Calculated properties

Within LDA (VWN), alpha-Zr (remark: doubtful: it includes the strain energy of another functional's geometry) is found to have a relative total energy (P6/mmm phase taken as zero) of 20.43 meV/atom.